Y5Bi4Se (No. 87), V_Y⁰ (next to 5 Bi and 1 Se), 30-atom supercell
functional: WC
density of states within about 0.4 eV of the Fermi level: 0.234 states/eV per atom

In3Se2S (No. 12), S_Se⁰ (site 2 of 2), relative to the pure elements, supercell of 36 atoms
functional: vdW-DF-cx
remark: doubtful: it includes the strain energy of another functional's geometry
formation energy: -0.23 eV

FeAl6Ge2 (No. 157), Si_Ge, 1 of 12 replaced
functional: r²SCAN
lattice constant a: 6.718 Å
lattice constant c: 3.615 Å
change in volume per atom: -0.440 %

NbVO5 (No. 62), Al_V, 1 of 4 replaced
functional: r²SCAN
lattice constant a: 11.96 Å
lattice constant b: 5.572 Å
lattice constant c: 6.977 Å
mean distance from the doped site to its 4 nearest neighbours: 1.743 Å
change in volume per atom: 0.684 %

CuGeP2, (110) film, about 8 Å thick (on the ordered crystal's own axes), with As for the outermost P
functional: r²SCAN
work function: 5.05 eV

RuCu2O5 (No. 12), Cu_Ru⁰, 32-atom supercell
functional: PBEsol
density of states within about 0.4 eV of the Fermi level: 0.614 states/eV per atom

TaAl(100) surface (No. 141), slab thickness = 9.8 Å
functional: HSE06
remark: doubtful: it includes the strain energy of another functional's geometry
surface energy: 2.35 J/m2

AlB4P3As2 (No. 160), Sb_P (site 1 of 3), 1 of 12 replaced
functional: HSE06
calculated widest gap near the Fermi level: 1.105 eV
calculated gap between filled and empty levels: 1.105 eV